First-principles data

SrMg6Zn4 in P-6m2, neutral Mg interstitial (Mg_i), calculated in a cell of 33 atoms | r²SCAN | largest shift of a host atom 1.611 Å
Fr2KNiF6 in I4/mmm, neutral Ni interstitial, 30-atom cell | GGA-PBEsol | largest shift of a host atom 0.484 Å
KCr5Se8 in C2/m, neutral Se interstitial (Se_i), calculated in a cell of 28 atoms | r²SCAN | largest shift of a host atom 0.758 Å
Ba2MgAg2 in P4/mbm, neutral Ag interstitial, 30-atom cell | r²SCAN | largest shift of a host atom 0.307 Å